First-principles data

Ge1 P4 Rb4 Se12 (Pca21, #29)
functional: r2SCANh
calculated band gap: 2.43 eV
measured: Ge1 P4 Rb4 Se12 (orthorhombic): band gap = 2.0 eV